1. Sc3AlN4 (space group Pm-3m): LAK calculated energy gap 1.0 eV